With DFT-LDA, we obtain for the (100) facet of Nb5Au (space group Cmmm, orthorhombic) (thickness t = 4.6 Å) a density of electronic states g(E) within roughly 0.2 eV on either side of the Fermi level of 1.183 states/eV per atom.
Calculations on a neutral sulfur vacancy defect in Mo3S3Br (space group R-3, rhombohedral) (periodic cell with 28 atoms) with r2SCAN meta-GGA yield a density of electronic states g(E) within roughly 0.4 eV on either side of the Fermi level of 0.505 states/eV per atom.
Calculations on Mg8Sc8Sn8PN23 (space group P1, triclinic) with r2SCAN meta-GGA yield a computed max. energy gap near EF of 2.289 eV and a computed electronic gap between occupied and empty levels of 2.289 eV.
Calculations on the (100) surface of HfZrCoSi2 (space group I-4m2) (3.8 Å film) with PBEsol+DMFT yield a computed bandgap energy of 0.00 eV.
With r2SCAN meta-GGA, we obtain for substitutional lead on the iron site in FeSn2 (space group Fmmm, orthorhombic) (1-in-12 replacement) a cell parameter a of 5.385 angstrom, a b-axis length of 9.463 angstrom, a c of 9.558 angstrom, an average bond length at the dopant site (10 nearest neighbors) of 3.031 angstrom and a change in average atomic volume of 5.535 %.
Calculations on the (110) facet of NbPd (space group P4/mmm, tetragonal) (thickness t = 11.8 Å) with r2SCAN+rVV10 (remark: doubtful: it includes the strain energy of another functional's geometry) yield a surface energy of 2.54 J/m².
Calculations on Ir8Co (space group I4/mmm) with GGA-PBEsol yield a single-crystal elastic constant C33 of 616.4 GPa, a single-crystal elastic constant C44 of 269.6 GPa, a Hill-averaged Poisson ratio of 0.246, a longitudinal acoustic velocity (polycrystalline average) of 5.619 km s⁻¹, a polycrystalline transverse sound velocity of 3.262 km s⁻¹ and a Debye temperature ΘD from the average sound velocity of 450.8 K.
Calculations on substitutional palladium on the nickel site (12-fold site) in MgNi3 (space group P-4m2, tetragonal) (11.1% Pd-doped) with SCAN+rVV10 yield a density of electronic states g(E) within roughly 0.4 eV on either side of the Fermi level of 1.053 states/eV per atom.
With HSE06 hybrid DFT, we obtain for substitutional zinc on the platinum site in Nb2Mn3Pt (space group R-3m, rhombohedral) (1-in-4 replacement) (remark: doubtful: it includes the strain energy of another functional's geometry) a substitution energy of 1.35 eV.
With r2SCAN meta-GGA, we obtain for a neutral magnesium vacancy defect in ordered Mg0.4Cd0.4Hg0.2Te (space group C2, monoclinic) (30-atom host supercell, chemical potentials taken from the elemental phases) an E_form of 4.01 eV.
With HSE06 hybrid DFT, we obtain for the (100) facet of BaRuIrAs2 (space group I-4m2, tetragonal) (thickness t = 8.2 Å) a work function Φ of 3.96 eV.
With GGA-PBEsol, we obtain for Zn substituting for Mg in Mg2WRh3 (space group P4/mmm) (1 in 8) a density of electronic states g(E) within roughly 0.4 eV on either side of the Fermi level of 0.613 states/eV per atom.
With DD-RSH-CAM, we obtain for substitutional selenium on the iodine site (site 1 of 2) in ordered Rb0.5K0.5SrI3 (space group R3, rhombohedral) (1-in-18 replacement) a computed electronic gap between occupied and empty levels of 3.516 eV, a total spin magnetic moment of the cell of 1 Bohr magnetons and a largest local magnetic moment (spin contribution) of 0.547 Bohr magnetons.
Calculations on the (11-20) surface of AlBiS2 (space group R-3m) (7.0 Å film) with GGA-PBEsol yield a surface energy of 0.45 J/m².
With WC, we obtain for the (110) facet of InSn2Te4 (space group I-42d, tetragonal) (thickness t = 7.4 Å) a work function Φ of 4.66 eV.
With BEEF-vdW, we obtain for the (100) facet of BaAgSn (space group P4/nmm, tetragonal) (thickness t = 12.2 Å) (remark: doubtful: it includes the strain energy of another functional's geometry) a surface energy of 0.54 J/m².
With r2SCAN+rVV10, we obtain for substitutional germanium on the silver site in AgNCO (space group P21/m, monoclinic) (1-in-8 replacement) a cell parameter a of 3.259 angstrom, a b-axis length of 6.470 angstrom, a c of 5.626 angstrom, an average bond length at the dopant site (2 nearest neighbors) of 2.207 angstrom and a change in average atomic volume of 3.021 %.
Calculations on a neutral titanium vacancy defect (site 2 of 3) in Ti5N2 (space group P-1, triclinic) (N-rich limit, 28-atom supercell) with MS-PBEl (remark: doubtful: it includes the strain energy of another functional's geometry) yield an E_form of 1.89 eV.
With DFT-LDA, we obtain for the (100) facet of CsVS2 (space group C2/c, monoclinic) (thickness t = 10.2 Å) a density of electronic states g(E) within roughly 0.2 eV on either side of the Fermi level of 0.562 states/eV per atom and a largest local magnetic moment (spin contribution) of 0.564 Bohr magnetons.
Calculations on neutral antisite sodium on the astatine sublattice in Cs2NaLuAt6 (space group Fm-3m, cubic) (periodic cell with 30 atoms) with r2SCAN meta-GGA yield a mean outward displacement of first-shell atoms from the defect site of 0.144 angstrom and a largest displacement magnitude among host-lattice atoms of 0.337 angstrom.
With GGA-PBEsol, we obtain for a neutral Ni-on-Sc antisite in ScNiF5 (space group C2/c) (28-atom cell, from the pure elements) (remark: not the ground state) an E_form of 9.74 eV.
With rev-vdW-DF2, we obtain for a (110) film of Mg2AuAg (about 9 Å thick, with Cd for the outermost Ag) (remark: doubtful) a density of electronic states g(E) within roughly 0.2 eV on either side of the Fermi level of 0.303 states/eV per atom.
Calculations on TiAl5 (space group Cmmm, orthorhombic) with r2SCAN meta-GGA yield a mean atomic volume of 15.8 Å^3/atom.
Calculations on Mg3Y3AgZn2 (space group P-62m, hexagonal) with SevenNet-l3i5 (machine-learned potential) (remark: doubtful: it relaxed to a cell whose proportions differ from the given one's by over 8%; without LO-TO splitting) yield a highest optical phonon frequency at Γ of 224 1/cm.